First-principles data

GaAl$_3$P$_4$ (space group P-43m), strontium-on-gallium substitution (Sr$_\text{Ga}$), chemically ordered alloy by r2SCAN (remark: the spin is unsure) -> unpaired electron number in the q = +1 state 2, unpaired electron number in the q = 0 state 1, unpaired electron number in the q = -1 state 0.0, Sr local moment for q = +1 (PAW sphere) 0.11 μ_B, Sr local moment for q = 0 (PAW sphere) 0.05 μ_B
amorphous InGaZnO4, metal atom (of those within 4 Å) whose 1s level changes most at interstitial H (charge +1) by r2SCAN ΔSCF (remark: not checked against measurements; a learned potential made the glass; some sites aren't minima in HSE06; some sites include a lasting rearrangement of the glass) -> 1-sigma scatter of the Zn 2p core-electron binding energy shift (ΔCEBE) across 27 sites where the atom concerned is zinc 0.32 eV
amorphous oxide with a metal composition of In:Ga:Zn = 1:4:1, Ga atom (bonded to 4 O; 2.26 Å from the defect) at an O vacancy (charge +2; the missing O was bonded to 3 Ga; nearest metals Ga at 2.3 Å, Ga at 2.3 Å, Ga at 2.9 Å, Zn at 3.0 Å and Ga at 3.0 Å) by r2SCAN (remark: such values missed their lab check; a learned potential made the glass; includes a lasting rearrangement of the glass) -> nuclear quadrupole coupling constant C_Q of ⁷¹Ga 22.8 MHz, EFG tensor asymmetry 0.47
V_N near the Si$_3$N$_4$/Si(111) interface, at a depth of 0.8 Å in amorphous Si$_3$N$_4$ from interface 1, 3-fold coordinated by Si by TASK (remark: one site in one model; the same calculation in HSE06 missed its lab check) -> trap energy E$_T$ − E$_V$ for the +1/-1 transition, referenced to the Si valence band 0.93 eV
bare, unpassivated (-111) surface of the monoclinic polymorph of ZrO$_2$, C atom (in C12H29N3Ta; bonded to 2 H, N and C; one of 4 alike) of reacted Ta(NtBu)(NEt2)3 (split into C12H29N3Ta (on O and Zr) and C4H10N (on Zr)), coverage = 0.56/nm2 by PBEsol ΔSCF on r2SCAN+rVV10 geometries (remark: not checked against measurements; other products may be lower) -> core-level C 1s binding-energy shift (relative to C bonded to 2 H, N and C in gaseous Ta(NtBu)(NEt2)3, a mean over 6 such atoms) 0.31 eV
splitting of surface-bound CH$_3$CH$_2$I into surface-bound CH$_3$CHI and one hydrogen adatom on iridium (111) precovered with methylcyclopentadienyl at an areal density of 1.9 nm⁻², surface cell area 1.61 nm² by RPBE//rev-vdW-DF2 (remark: the barrier may be too high, as the path starts above the reactants' lowest state; any barrier to entering the layer is left out) -> transition-state energy referenced to the vapor-phase reactant 1.64 eV
CH$_2$OH* dissociation into CH$_2$* and OH* on Rh(100) by r2SCAN+rVV10//rev-vdW-DF2 (remark: not checked against measurements) -> ΔE of reaction with adsorbates at infinite separation -0.74 eV
bare β-Si$_3$N$_4$ (0001) surface, F atom (in F3Si; bonded to Si, and to Si of the surface) of reacted SiF4 (split into F3Si (on N and Si) and F (on Si)), coverage = 0.67/nm2 by r2SCAN on r2SCAN+rVV10 geometries (remark: the surface is metastable, as it has a lower form; other products may be lower) -> ground-state QTAIM charge of F -0.89 e, final-state Bader charge of F, including the core-hole charge -0.10 e, core-hole-induced increase in the adsorbate's Bader electron count (overestimates CT) 0.20
one Se atom on free-standing graphene with a Stone-Wales defect, where it lands by RPBE-D3(0) on r2SCAN+rVV10 geometries (remark: bonds of the sheet break open; new bonds form within the sheet; the atom heals the defect) -> net magnetic moment 2 μ_B
CuInP$_2$S$_6$-type CuSbP$_2$S$_6$ monolayer, dipole-up state, relaxation started from a polar geometry by r2SCAN+rVV10 (remark: not checked against measurements; another form is lower than the polar one) -> thickness t between the top and bottom planes of atoms 3.44 Å, out-of-plane 2D polarisation (positive upwards) 2.1 pC/m, electrostatic potential difference (top vacuum minus bottom vacuum) 0.237 V
OH-terminated α-cristobalite SiO$_2$(101) with 4.9 single Si-OH groups per nm², band of the Si-O stretch of OH bonded to Hf and Si (mixed with the torsion of OH bonded to Si; 2 modes per cell) at the reacting site before the step Hf-O-H* + Ti(OMe)4 → Hf-O-Ti(OMe)3* + MeOH (earlier: HfCl4 binds at O-H and loses Cl as HCl, then H2O replaces the grafted group's Cl with OH, releasing HCl (three times)), cell area 1.6 nm² by r2SCAN+rVV10 (remark: not checked against measurements) -> out-of-plane IR intensity per cell 44 km/mol
layered hexagonal (held flat) GaN with Li on 12.5% of the cation sites and Zr on 25% of the cation sites, stress-free, one quasi-random Ga30Zr12Li6N48 cell by PBEsol (remark: the same calculation in HSE06 missed its lab check) -> calculated band-gap energy (counting any defect levels) 1.40 eV